GaIn₃PSb₂As [Pmm2]; DFT-PBEsol; lattice parameter a 4.331 Å; b-axis length 8.725 Å; unit-cell parameter c 6.159 Å; theoretical density 5.448 g/cm^3; mean distance to the closest neighbouring atom 2.578 Å; min. Ga–1NN distance 2.540 Å
Nb₂CoRbO₇ [P2/c]; PBE+U; lattice parameter a 9.520 Å; b-axis length 4.822 Å; unit-cell parameter c 7.115 Å; angle β between the conventional lattice vectors a and c 101.4 °
V2STe2 [P3m1], -2.4% biaxial strain in the (0001) plane; DFT-PBE; lattice parameter a 3.726 Å; unit-cell parameter c 8.910 Å; theoretical density 6.032 g/cm^3; mean distance to the closest neighbouring atom 2.485 Å; min. V–1NN distance 2.151 Å; longest V bond length in the first coordination shell 2.708 Å
SnGe₂SiO₈ [C2/m], biaxial ε_∥ = -1.5%, (001) plane; DFT (LDA); lattice parameter a 8.568 Å; b-axis length 5.736 Å; unit-cell parameter c 4.512 Å; theoretical density 6.292 g/cm^3; mean distance to the closest neighbouring atom 1.819 Å; min. Sn–1NN distance 2.006 Å
VWO5 [Pmn21], spins ferromagnetic; DFT-PBE; lattice parameter a 3.813 Å; b-axis length 3.975 Å; unit-cell parameter c 12.20 Å; theoretical density 5.654 g/cm^3; mean distance to the closest neighbouring atom 1.792 Å
ordered Ga₀.₂Al₀.₈P [R3m]; DFT-PBEsol; lattice parameter a 3.865 Å; unit-cell parameter c 47.31 Å; theoretical density 2.707 g/cm^3; mean distance to the closest neighbouring atom 2.365 Å; min. Al–1NN distance 2.365 Å; longest Al bond length in the first coordination shell 2.370 Å
orthorhombic CuSe, biaxial ε_∥ = +1.6%, (001) plane; DFT-PBEsol; lattice parameter a 3.925 Å; b-axis length 7.120 Å; theoretical density 6.103 g/cm^3; mean distance to the closest neighbouring atom 2.365 Å; min. Se–1NN distance 2.309 Å; longest Se bond length in the first coordination shell 2.458 Å; vs experiment: unstrained CuSe (klockmannite, P63/mmc): density = 6.122 g/cm³ (298 K, X-ray density)
MnCoLuO₄ [R3m], biaxial ε_∥ = -3%, (0001) plane; DFT-PBE; lattice parameter a 3.345 Å; unit-cell parameter c 25.52 Å; theoretical density 7.106 g/cm^3; mean distance to the closest neighbouring atom 1.985 Å; min. O–1NN distance 1.932 Å; longest O bond length in the first coordination shell 2.001 Å